Simulation summary

Compound & Space group & Theory & Remark & Result \\
\hline
LiLu2O3H & Immm & PBEsol+U & - & hole mass (harmonic mean over directions) 0.743 m_e \\
Mg2Zn3Se5 & I-4m2, tetragonal & WC & - & hole mass (harmonic mean over directions) 0.402 m_e; shear modulus (Hill average) 19.10 GPa; Young's modulus (Hill average) 52.01 GPa; elastic constant C11 96.75 GPa; elastic constant C12 36.84 GPa \\
Cs2Hg2Br2ICl3 & Pm & GGA-PBEsol & doubtful & hole mass (harmonic mean over directions) 1.400 m_e \\
HfSn2S3Se3 & P3m1, trigonal & EV93 & - & hole mass (harmonic mean over directions) 0.377 m_e \\
Sr4H5F3 & P-43m, cubic & r²SCAN & - & hole mass (harmonic mean over directions) 1.177 m_e; shear modulus (Hill average) 30.77 GPa; Young's modulus (Hill average) 76.54 GPa; highest zone-centre vibration of the computed cell 980.6 cm⁻¹; energy of mixing from SrF2 and SrH2 in the Fm-3m structure 2.549 meV/atom; Poisson's ratio (Hill average) 0.244 \\
Pt2GeO6 & C2/m, monoclinic & LDA+U & - & hole mass (harmonic mean over directions) 1.877 m_e \\
K2MoF5 & P4/mmm, tetragonal & GGA-PBEsol & not the ground state; doubtful & hole mass (harmonic mean over directions) 2.502 m_e \\
CaZnAsF & P4/nmm, tetragonal & PBEsol+D3(BJ) & doubtful & hole mass (harmonic mean over directions) 0.333 m_e \\
NaCd2InSeS3 & Cm, monoclinic & GGA-PBEsol & - & hole mass (harmonic mean over directions) 0.401 m_e; shear modulus (Hill average) 12.53 GPa; Young's modulus (Hill average) 34.44 GPa; highest zone-centre vibration of the computed cell 307.3 cm⁻¹; energy of mixing from NaCd2InS4 and NaCd2InSe4 in the I-42m structure 1.487 meV/atom; Poisson's ratio (Hill average) 0.374 \\
Mg2ZnSeTe2 & I-4m2, tetragonal & TASK & - & hole mass (harmonic mean over directions) 0.506 m_e \\
AgAlTe2 & P-4m2 & r²SCAN & - & hole mass (harmonic mean over directions) 0.290 m_e \\
ZnInAsTe & R3m, rhombohedral & GGA-PBEsol & doubtful: the gap is so narrow that the bands may be inverted & hole mass (harmonic mean over directions) 0.286 m_e \\
Mg2HgS3 & Cc & DFT-LDA & doubtful & hole mass (harmonic mean over directions) 0.589 m_e \\
Be4Zn4S7Se & P3m1, trigonal & r²SCAN+SOC & - & hole mass (harmonic mean over directions) 0.610 m_e \\
Ca3ZnO4 & Cmmm, orthorhombic & AM05 & - & hole mass (harmonic mean over directions) 0.964 m_e \\
ZnCdHgAsI3 & Pm, monoclinic & GGA-PBEsol & - & hole mass (harmonic mean over directions) 0.273 m_e; shear modulus (Hill average) 7.63 GPa; Young's modulus (Hill average) 19.99 GPa; highest zone-centre vibration of the computed cell 251.3 cm⁻¹; energy of mixing from Cd2HgAsI3 and Zn2HgAsI3 in the Pm structure -1.546 meV/atom; Poisson's ratio (Hill average) 0.310 \\
MgBeC4 & Cmmm & r²SCAN & doubtful & hole mass (harmonic mean over directions) 1.527 m_e \\
PdTl2Cl6 & Fm-3m, cubic & r²SCAN+SOC & - & hole mass (harmonic mean over directions) 2.182 m_e \\
Zr3Pd4BiAs3 & I222, orthorhombic & HSE & - & hole mass (harmonic mean over directions) 0.306 m_e; energy of mixing from Zr3Pd4As4 and Zr3Pd4Bi4 in the I-42m structure 23.88 meV/atom \\
Cd3Zn5S5Se3 & P3m1, trigonal & r²SCAN & - & hole mass (harmonic mean over directions) 0.434 m_e \\
H2GaBr5 & P1, triclinic & rev-vdW-DF2 & doubtful & hole mass (harmonic mean over directions) 1.399 m_e \\
MgZrIrIn & F-43m, cubic & HLE17 & - & hole mass (harmonic mean over directions) 0.610 m_e \\
Cs3Li3As2 & R-3m, rhombohedral & WC & doubtful & hole mass (harmonic mean over directions) 1.625 m_e \\
CaThI6 & C2/m, monoclinic & r²SCAN+D4 & - & hole mass (harmonic mean over directions) 1.292 m_e \\